Simulation summary

With PBEsol+SOC, we obtain for D022 HfGa3 a resistivity rise at 300 K of 0.36 % per K, a resistivity at 77 K of 2.0 μΩ cm, a resistivity of 8nm wire along best of three axes at 300 K of 29 μΩ cm, a current weighted mean free path at 300 K of 14 nm, a Drude lifetime at 300 K of 15 fs and an electronic thermal conductivity by Wiedemann Franz at 300 K of 64 W/(m K).

With DFT-r2SCAN, we obtain for LaPdAg2 (Cmcm, no. 63) a resistivity rise at 300 K of 0.34 % per K, a resistivity at 77 K of 5.6 μΩ cm, a resistivity of 8nm wire along best of three axes at 300 K of 32 μΩ cm, a current weighted mean free path at 300 K of 8.2 nm, a Drude lifetime at 300 K of 14 fs and an electronic thermal conductivity by Wiedemann Franz at 300 K of 29 W/(m K).

With DFT-r2SCAN, we obtain for CoGe2 (Cmce) a resistivity rise at 300 K of 0.37 % per K, a resistivity at 77 K of 2.5 μΩ cm, a resistivity of 8nm wire along best of three axes at 300 K of 32 μΩ cm, a current weighted mean free path at 300 K of 11 nm, a Drude lifetime at 300 K of 20 fs and an electronic thermal conductivity by Wiedemann Franz at 300 K of 40 W/(m K).

Calculations on NbPdSi (Pnma, no. 62) with DFT-r2SCAN yield a resistivity rise at 300 K of 0.37 % per K, a resistivity at 77 K of 12 μΩ cm, a resistivity of 8nm wire along best of three axes at 300 K of 89 μΩ cm, a current weighted mean free path at 300 K of 2.7 nm, a Drude lifetime at 300 K of 7.9 fs and an electronic thermal conductivity by Wiedemann Franz at 300 K of 9.5 W/(m K).

With PBEsol+SOC, we obtain for epsilon-Cu3Sn (Pmmn, no. 59) a resistivity rise at 300 K of 0.35 % per K, a resistivity at 77 K of 1.1 μΩ cm, a resistivity of 8nm wire along best of three axes at 300 K of 16 μΩ cm, a current weighted mean free path at 300 K of 17 nm, a Drude lifetime at 300 K of 15 fs and an electronic thermal conductivity by Wiedemann Franz at 300 K of 120 W/(m K).

With DFT-r2SCAN, we obtain for Sm2InGe2 (P4/mbm, no. 127) a resistivity rise at 300 K of 0.35 % per K, a resistivity at 77 K of 9.9 μΩ cm, a resistivity of 8nm wire along best of three axes at 300 K of 50 μΩ cm, a current weighted mean free path at 300 K of 4.5 nm, a Drude lifetime at 300 K of 7.8 fs and an electronic thermal conductivity by Wiedemann Franz at 300 K of 14 W/(m K).

Calculations on Pt2CuIn (P4/mmm, no. 123) with PBEsol+SOC yield a resistivity rise at 300 K of 0.35 % per K, a resistivity at 77 K of 1.7 μΩ cm, a resistivity of 8nm wire along best of three axes at 300 K of 18 μΩ cm, a current weighted mean free path at 300 K of 20 nm, a Drude lifetime at 300 K of 26 fs and an electronic thermal conductivity by Wiedemann Franz at 300 K of 87 W/(m K).

With DFT-r2SCAN, we obtain for Sc4Ni3Rh (Pmmm) a resistivity rise at 300 K of 0.36 % per K, a resistivity at 77 K of 1.6 μΩ cm, a resistivity of 8nm wire along best of three axes at 300 K of 18 μΩ cm, a current weighted mean free path at 300 K of 9.9 nm, a Drude lifetime at 300 K of 16 fs and an electronic thermal conductivity by Wiedemann Franz at 300 K of 78 W/(m K).

With DFT-r2SCAN, we obtain for Ta5Sb4 (I4/m, no. 87) a resistivity rise at 300 K of 0.35 % per K, a resistivity at 77 K of 8.5 μΩ cm, a resistivity of 8nm wire along best of three axes at 300 K of 59 μΩ cm, a current weighted mean free path at 300 K of 5.9 nm, a Drude lifetime at 300 K of 12 fs and an electronic thermal conductivity by Wiedemann Franz at 300 K of 16 W/(m K).

With DFT-r2SCAN, we obtain for Ni2Zn3Si (Fd-3m, no. 227) a resistivity rise at 300 K of 0.37 % per K, a resistivity at 77 K of 1.9 μΩ cm, a resistivity of 8nm wire along best of three axes at 300 K of 28 μΩ cm, a current weighted mean free path at 300 K of 9.8 nm, a Drude lifetime at 300 K of 15 fs and an electronic thermal conductivity by Wiedemann Franz at 300 K of 54 W/(m K).

With DFT-r2SCAN, we obtain for ScCu4Si2 (P42/mnm) a resistivity rise at 300 K of 0.38 % per K, a resistivity at 77 K of 3.3 μΩ cm, a resistivity of 8nm wire along best of three axes at 300 K of 25 μΩ cm, a current weighted mean free path at 300 K of 7.4 nm, a Drude lifetime at 300 K of 13 fs and an electronic thermal conductivity by Wiedemann Franz at 300 K of 30 W/(m K).

With PBEsol+SOC, we obtain for Zr5CuBi3 (P63/mcm) a resistivity rise at 300 K of 0.35 % per K, a resistivity at 77 K of 9.1 μΩ cm, a resistivity of 8nm wire along best of three axes at 300 K of 33 μΩ cm, a current weighted mean free path at 300 K of 5.2 nm, a Drude lifetime at 300 K of 13 fs and an electronic thermal conductivity by Wiedemann Franz at 300 K of 14 W/(m K).

Calculations on Ni3Sn-type lanthanum trialuminide (P63/mmc, no. 194) with DFT-r2SCAN yield a resistivity rise at 300 K of 0.39 % per K, a resistivity at 77 K of 2.9 μΩ cm, a resistivity of 8nm wire along best of three axes at 300 K of 20 μΩ cm, a current weighted mean free path at 300 K of 11 nm, a Drude lifetime at 300 K of 16 fs and an electronic thermal conductivity by Wiedemann Franz at 300 K of 29 W/(m K).

Calculations on Ni3In2Sn (P6/mmm, no. 191) with DFT-r2SCAN yield a resistivity rise at 300 K of 0.36 % per K, a resistivity at 77 K of 1.5 μΩ cm, a resistivity of 8nm wire along best of three axes at 300 K of 12 μΩ cm, a current weighted mean free path at 300 K of 14 nm, a Drude lifetime at 300 K of 20 fs and an electronic thermal conductivity by Wiedemann Franz at 300 K of 79 W/(m K).

With DFT-r2SCAN, we obtain for shandite-type Pd3Tl2S2 a resistivity rise at 300 K of 0.35 % per K, a resistivity at 77 K of 14 μΩ cm, a resistivity of 8nm wire along best of three axes at 300 K of 100 μΩ cm, a current weighted mean free path at 300 K of 4.7 nm, a Drude lifetime at 300 K of 8.9 fs and an electronic thermal conductivity by Wiedemann Franz at 300 K of 11 W/(m K).

Calculations on ZrTa2Al4 (I4/mmm, no. 139) with PBEsol+SOC yield a resistivity rise at 300 K of 0.37 % per K, a resistivity at 77 K of 7.2 μΩ cm, a current weighted mean free path at 300 K of 15 nm, a Drude lifetime at 300 K of 33 fs, an electronic thermal conductivity by Wiedemann Franz at 300 K of 15 W/(m K) and a plasma energy of 1.8 eV.

Calculations on AlTi3N4 (Pm-3m, no. 221) with DFT-r2SCAN yield a resistivity rise at 300 K of 0.42 % per K, a resistivity at 77 K of 2.1 μΩ cm, a resistivity of 8nm wire along best of three axes at 300 K of 29 μΩ cm, a current weighted mean free path at 300 K of 3.7 nm, a Drude lifetime at 300 K of 4.8 fs and an electronic thermal conductivity by Wiedemann Franz at 300 K of 33 W/(m K).

With DFT-r2SCAN, we obtain for monoclinic MoO2 (P21/c) a resistivity rise at 300 K of 0.50 % per K, a resistivity at 77 K of 1.7 μΩ cm, a resistivity of 8nm wire along best of three axes at 300 K of 53 μΩ cm, a current weighted mean free path at 300 K of 9.7 nm, a Drude lifetime at 300 K of 23 fs and an electronic thermal conductivity by Wiedemann Franz at 300 K of 20 W/(m K).

With DFT-r2SCAN, we obtain for LaHf2Ir2 (I4/mmm) a resistivity rise at 300 K of 0.34 % per K, a resistivity at 77 K of 8.7 μΩ cm, a resistivity of 8nm wire along best of three axes at 300 K of 51 μΩ cm, a current weighted mean free path at 300 K of 3.9 nm, a Drude lifetime at 300 K of 8.6 fs and an electronic thermal conductivity by Wiedemann Franz at 300 K of 18 W/(m K).

Calculations on ZrTi3N4 (Pm-3m) with DFT-r2SCAN yield a resistivity rise at 300 K of 0.41 % per K, a resistivity at 77 K of 2.3 μΩ cm, a resistivity of 8nm wire along best of three axes at 300 K of 27 μΩ cm, a current weighted mean free path at 300 K of 2.9 nm, a Drude lifetime at 300 K of 3.8 fs and an electronic thermal conductivity by Wiedemann Franz at 300 K of 33 W/(m K).

Calculations on BaPtAs2 (Cmcm) with PBEsol+SOC yield a resistivity rise at 300 K of 0.35 % per K, a resistivity at 77 K of 8.2 μΩ cm, a resistivity of 8nm wire along best of three axes at 300 K of 41 μΩ cm, a current weighted mean free path at 300 K of 5.6 nm, a Drude lifetime at 300 K of 8.5 fs and an electronic thermal conductivity by Wiedemann Franz at 300 K of 17 W/(m K).

Calculations on MgPdBi (F-43m) with DFT-r2SCAN yield a resistivity rise at 300 K of 0.35 % per K, a resistivity at 77 K of 2.1 μΩ cm, a resistivity of 8nm wire along best of three axes at 300 K of 25 μΩ cm, a current weighted mean free path at 300 K of 12 nm, a Drude lifetime at 300 K of 12 fs and an electronic thermal conductivity by Wiedemann Franz at 300 K of 66 W/(m K).

Calculations on CoIn3 (P42/mnm, no. 136) with DFT-r2SCAN yield a resistivity rise at 300 K of 0.35 % per K, a resistivity at 77 K of 8.5 μΩ cm, a resistivity of 8nm wire along best of three axes at 300 K of 88 μΩ cm, a current weighted mean free path at 300 K of 11 nm, a Drude lifetime at 300 K of 22 fs and an electronic thermal conductivity by Wiedemann Franz at 300 K of 17 W/(m K).

With DFT-r2SCAN, we obtain for platinum monoboride (P-3m1, no. 164) a resistivity rise at 300 K of 0.38 % per K, a resistivity at 77 K of 2.3 μΩ cm, a resistivity of 8nm wire along best of three axes at 300 K of 31 μΩ cm, a current weighted mean free path at 300 K of 33 nm, a Drude lifetime at 300 K of 38 fs and an electronic thermal conductivity by Wiedemann Franz at 300 K of 63 W/(m K).

Calculations on LaOsSi3 (I4mm, no. 107) with PBEsol+SOC yield a resistivity rise at 300 K of 0.38 % per K, a resistivity at 77 K of 3.9 μΩ cm, a resistivity of 8nm wire along best of three axes at 300 K of 36 μΩ cm, a current weighted mean free path at 300 K of 6.4 nm, a Drude lifetime at 300 K of 10 fs and an electronic thermal conductivity by Wiedemann Franz at 300 K of 24 W/(m K).

Calculations on GeSbTe3 (R3m, no. 160) with DFT-r2SCAN yield a resistivity rise at 300 K of 0.34 % per K, a resistivity at 77 K of 12 μΩ cm, a resistivity of 8nm wire along best of three axes at 300 K of 63 μΩ cm, a current weighted mean free path at 300 K of 4.8 nm, a Drude lifetime at 300 K of 7.2 fs and an electronic thermal conductivity by Wiedemann Franz at 300 K of 14 W/(m K).

With DFT-r2SCAN, we obtain for Ti4C3N (Pm-3m, no. 221) a resistivity rise at 300 K of 0.51 % per K, a resistivity at 77 K of 0.70 μΩ cm, a resistivity of 8nm wire along best of three axes at 300 K of 26 μΩ cm, a current weighted mean free path at 300 K of 10 nm, a Drude lifetime at 300 K of 14 fs and an electronic thermal conductivity by Wiedemann Franz at 300 K of 48 W/(m K).

With PBEsol+SOC, we obtain for SrPtGe (P213, no. 198) a resistivity rise at 300 K of 0.35 % per K, a resistivity at 77 K of 6.8 μΩ cm, a resistivity of 8nm wire along best of three axes at 300 K of 70 μΩ cm, a current weighted mean free path at 300 K of 12 nm, a Drude lifetime at 300 K of 22 fs and an electronic thermal conductivity by Wiedemann Franz at 300 K of 21 W/(m K).

With PBEsol+SOC, we obtain for tantalum monoxide (Pm-3m, no. 221) a resistivity rise at 300 K of 0.39 % per K, a resistivity at 77 K of 2.6 μΩ cm, a resistivity of 8nm wire along best of three axes at 300 K of 35 μΩ cm, a current weighted mean free path at 300 K of 6.2 nm, a Drude lifetime at 300 K of 9.0 fs and an electronic thermal conductivity by Wiedemann Franz at 300 K of 38 W/(m K).

Calculations on SrRh2Ge2 (I4/mmm, no. 139) with DFT-r2SCAN yield a resistivity rise at 300 K of 0.36 % per K, a resistivity at 77 K of 2.5 μΩ cm, a resistivity of 8nm wire along best of three axes at 300 K of 24 μΩ cm, a current weighted mean free path at 300 K of 15 nm, a Drude lifetime at 300 K of 19 fs and an electronic thermal conductivity by Wiedemann Franz at 300 K of 48 W/(m K).

Calculations on YRhZn (Pnma) with DFT-r2SCAN yield a resistivity rise at 300 K of 0.35 % per K, a resistivity at 77 K of 5.6 μΩ cm, a resistivity of 8nm wire along best of three axes at 300 K of 31 μΩ cm, a current weighted mean free path at 300 K of 6.1 nm, a Drude lifetime at 300 K of 11 fs and an electronic thermal conductivity by Wiedemann Franz at 300 K of 25 W/(m K).

With DFT-r2SCAN, we obtain for molybdenum mononitride (P63/mmc, no. 194) a resistivity rise at 300 K of 0.41 % per K, a resistivity at 77 K of 2.2 μΩ cm, a resistivity of 8nm wire along best of three axes at 300 K of 19 μΩ cm, a current weighted mean free path at 300 K of 4.5 nm, a Drude lifetime at 300 K of 5.6 fs and an electronic thermal conductivity by Wiedemann Franz at 300 K of 39 W/(m K).